| formula | symmetry | system | method | remark | result |
|---|---|---|---|---|---|
| BaCo$_2$Ga$_3$ | Cmcm | neutral gallium-site vacancy (7-fold site), 24-atom cell | hybrid DFT (HSE06) | - | DOS within ~0.4 eV of E$_F$ 0.311 states/eV per atom; spin polarization P close to the Fermi level 1.63 %; net spin magnetic moment per cell 12.96 μB; largest atomic spin magnetic moment 1.849 μB |
| Pt3Pd5 | R-3m | neutral Pt-on-Pd antisite (site 1 of 3), 32-atom cell, Pt-rich | SevenNet-0 (machine-learned potential) | - | formation enthalpy -0.07 eV |
| diamond cubic Si | - | substitutional cobalt impurity, 1 in 32 | PBEsol+SOC | - | net spin magnetic moment per cell 1 μB; largest atomic spin magnetic moment 0.512 μB; magnitude of the largest atomic orbital magnetic moment 0.031 μB |
| CIn$_2$O$_7$Ta$_2$ | P1 | far pair | DFT (r2SCAN) | - | a 7.129 Å; lattice constant b 7.200 Å; c 7.709 Å; d$_{min}$(C–C) 3.372 Å |
| MoTa$_2$W(110) surface | P4/mmm | 9.1 Å film | EAM (force field) | - | surface energy per unit area 2.18 J m-2 |
| FeIr$_2$Ti$_3$(101) surface | P4/mmm | 11.2 Å film | DFT (PBEsol) | - | work function φ 3.78 eV |
| IrPt$_2$Sc$_4$Zn | R$\bar{3}$m | neutral zinc-site vacancy, 32-atom cell, from the pure elements | SevenNet-l3i5 (machine-learned potential) | - | formation enthalpy 0.54 eV |
| two-layer pseudowollastonite (CaO$_3$Si) | C2/c | iron substituting for silicon (site 1 of 2), 1 in 6 | RS-DDH | - | calculated width of the largest electronic gap close to E$_F$ 4.516 eV; calculated occupied-unoccupied gap 4.516 eV; net spin magnetic moment per cell 4 μB; largest atomic spin magnetic moment 3.101 μB |
| BiSbSSe2 | Cm | - | rev-vdW-DF2 | - | atomic volume 27.2 Å^3/atom |
| Hf$_4$S$_5$Se$_2$Te | Cm | - | r2SCAN+D3(BJ) | - | a 25.22 Å; lattice constant b 3.701 Å; c 6.402 Å |
| ZrCo4Ge6 | I-42m | - | HISS | - | calculated energy band gap 0.00 eV |
| Ca$_2$O$_3$Zn | Immm | neutral calcium-on-zinc antisite, 30-atom cell | v2-sregTM | - | calculated width of the largest electronic gap close to E$_F$ 3.214 eV; calculated occupied-unoccupied gap 3.214 eV |
| FeNbO$_6$Pb$_2$ | Amm2 | neutral lead-site vacancy, 30-atom cell | DFT (PBEsol) | not the ground state; doubtful | net spin magnetic moment per cell 11.86 μB |
| Al$_5$P$_2$Sb$_3$ | Imm2 | - | DFT (PBEsol) | - | bulk modulus 64 GPa |
| CN$_2$Ti$_6$ | P4$_2$/mnm | - | hybrid DFT (HSE06) | doubtful: it includes the strain energy of another functional's geometry | ΔH$_f$ -1.22 eV per atom |
| Bi$_2$CaSn$_2$ | Cmcm | neutral bismuth self-interstitial, 30-atom cell | DFT (PBEsol) | - | DOS within ~0.4 eV of E$_F$ 0.519 states/eV per atom |
| Sr4HfO6 | R-3c | neutral Sr vacancy (8-fold site), 44-atom cell, from the pure elements | DFT (PBEsol) | - | formation enthalpy 8.20 eV |
| AuNi$_4$Sc | F$\bar{4}$3m | - | hybrid DFT (HSE06) | - | calculated energy band gap 0.00 eV |
| Br$_6$Cs$_2$Po | Fm$\bar{3}$m | neutral bromine-site vacancy, 36-atom cell | DFT (r2SCAN) | - | average outward relaxation of the first-neighbor shell around the defect -0.196 Å; greatest distance moved by any host atom 0.196 Å |
| Ag$_4$Ti$_3$ | I4/mmm | - | DFT (r2SCAN) | - | a 3.316 Å; c 21.49 Å |
| Mo$_3$Ti$_4$(110) surface | C2/m | 8.0 Å film | hybrid DFT (HSE06) | - | work function φ 3.45 eV |
| HfNiSi$_2$ | P4/nmm | - | DFT (r2SCAN) | - | a 3.673 Å; c 8.757 Å |
| KSrBrI2 | Cmcm | neutral K-on-Sr antisite, 30-atom cell | HISS | - | calculated width of the largest electronic gap close to E$_F$ 4.594 eV; net spin magnetic moment per cell 1 μB; largest atomic spin magnetic moment 0.201 μB |
| Al$_2$Ti | I4/mmm | neutral aluminum-site vacancy, 27-atom cell | DFT (r2SCAN) | - | average outward relaxation of the first-neighbor shell around the defect -0.006 Å; greatest distance moved by any host atom 0.066 Å |
| CuIr$_8$(110) surface | I4/mmm | 11.4 Å film | DFT (r2SCAN) | - | surface energy per unit area 3.05 J m-2 |
| AgCu$_2$In$_8$Ni | C222 | cobalt substituting for copper (next to 8 In and 2 Ni), 1 in 6 | hybrid DFT (HSE06) | - | DOS within ~0.4 eV of E$_F$ 0.336 states/eV per atom |
| LaNb$_2$O$_6$(010) surface | C2/m | 8.1 Å film | hybrid DFT (HSE06) | - | conduction band minimum below the vacuum level 2.75 eV |
| SrPtH4 | Immm | neutral H vacancy, 36-atom cell, from the pure elements | AM05 | doubtful: it includes the strain energy of another functional's geometry | formation enthalpy 1.52 eV |
| Cd$_2$Cs$_2$Cu$_2$SSe$_3$ | Cm | - | hybrid DFT (HSE06) | - | bulk modulus 18 GPa |
| La2PtPd | R-3m | - | rMS-RPBEl | - | DOS within ~0.2 eV of E$_F$ 0.533 states/eV per atom; Fermi velocity averaged over the Fermi surface 5.084 10⁵ m/s |
| Ca$_2$Mg$_6$Y | P6/mmm | - | PET-OMat-S (machine-learned potential) | - | modulus of rigidity (Hill average) 17.48 GPa; E$_{Hill}$ 43.82 GPa; stiffness matrix element C11 65.99 GPa; stiffness matrix element C12 19.09 GPa; stiffness matrix element C13 13.71 GPa; stiffness matrix element C33 46.72 GPa |
| Ca$_2$MgP$_3$Pt$_7$ | I$\bar{4}$m2 | neutral phosphorus-site vacancy (4-fold site), 26-atom cell, from the pure elements | hybrid DFT (HSE06) | doubtful: it includes the strain energy of another functional's geometry | formation enthalpy 2.89 eV |